α-cristobalite SiO2(101) slab with single (Q3) silanols at a coverage of 4.9 nm⁻², C atom (in C12H15HfS; bonded to 3 C and Hf; one of 2 alike) of the adsorbed product of the step O-Hf(MeCp)2(OMe)* + H2S → O-Hf(MeCp)2(SH)* + MeOH (earlier: Hf(MeCp)2Me(OMe) binds at O-H and loses Me as CH4), 0.61 nm⁻² coverage / PBEsol ΔSCF on r²SCAN+rVV10 geometries (remark: not checked against measurements; the product may have lower forms) / core-level C 1s binding-energy shift (relative to C bonded to 3 C and Hf in gaseous Hf(MeCp)2Me(OMe)): 0.29 eV
bare a-Al2O3 surface, C atom (bonded to 3 H and Al; one of 2 alike) of intact adsorbed AlMe2Cl, 0.90 nm⁻² coverage / PBEsol ΔSCF on r²SCAN+rVV10 geometries (remark: not checked against measurements; one small patch, and a learned potential made the glass; at best metastable, as a reacted form is lower) / C 1s photoelectron binding-energy shift ΔE_b, taking C bonded to 3 H and Al in gaseous AlCl(CH3)2 as zero: -1.08 eV
pristine molybdenum (110) substrate, C atom (bonded to 3 H and C) of intact adsorbed RuCpEt(CO)2, 0.89 nm⁻² coverage / PBEsol ΔSCF on r²SCAN+rVV10 geometries (remark: not checked against measurements) / core-level C 1s binding-energy shift (relative to C bonded to 3 H and C in gaseous RuCpEt(CO)2, after adding the adsorbate-free surface's work function): -0.83 eV
clean monoclinic HfO2(-111) slab, C atom (bonded to H and 2 C, and to Hf of the surface) of intact adsorbed acetylacetone (enol), 0.76 nm⁻² coverage / r²SCAN ΔSCF on r²SCAN+rVV10 geometries (remark: not checked against measurements; at best metastable, as a reacted form is lower) / C 1s BE shift (ref. C bound to H and 2 C in Hacac vapor): -0.78 eV / initial-state part of the C 1s shift (relative to C bonded to H and 2 C in gaseous Hacac): 0.79 eV / final-state (screening) part of the C 1s shift (relative to C bonded to H and 2 C in gaseous Hacac): -1.57 eV
pristine tungsten (110) substrate, C atom (in C3H9Si; bonded to 3 H and Si) of the adsorbed product of the step SiMe3(NMe2) → SiMe3* + NMe2*, 0.88 nm⁻² coverage / PBEsol ΔSCF on r²SCAN+rVV10 geometries (remark: not checked against measurements; the product may have lower forms) / C 1s core-electron binding energy shift (ΔCEBE) from C with 3 H and one Si as bonded neighbours in an isolated DMATMS molecule, adsorbate-free work function added: -0.94 eV
clean (100) surface of silicon with p(2×2) ordering of buckled dimers, C atom (bonded to 3 H and Si; one of 3 alike) of intact adsorbed SiMe3(OH), 0.85 nm⁻² coverage / r²SCAN ΔSCF on r²SCAN+rVV10 geometries (remark: not checked against measurements; at best metastable, as a reacted form is lower) / core-level C 1s binding-energy shift (relative to C bonded to 3 H and Si in gaseous SiMe3(OH)): -0.10 eV / initial-state part of the C 1s shift (relative to C bonded to 3 H and Si in gaseous SiMe3(OH)): 1.42 eV / final-state (screening) part of the C 1s shift (relative to C bonded to 3 H and Si in gaseous SiMe3(OH)): -1.52 eV
pristine rhodium (111) substrate, C atom (bonded to 2 H, C and S) of intact adsorbed BuSH, 1.01 nm⁻² coverage / PBEsol ΔSCF on r²SCAN+rVV10 geometries (remark: not checked against measurements; at best metastable, as a reacted form is lower) / core-level C 1s binding-energy shift (relative to C bonded to 2 H, C and S in gaseous BuSH, after adding the adsorbate-free surface's work function): -1.06 eV
β-Si3N4 [P63/m], C on N's site next to Si on N's site, charge 0, on the N site with 3 Si at 1.73 Å, atom: C with 4 Si at 1.86 to 1.93 Å, part of the defect / PBEsol ΔSCF on r²SCAN geometries (remark: such values missed their lab check) / ΔE_B(C 1s) relative to C_Si (q = 0): -6.31 eV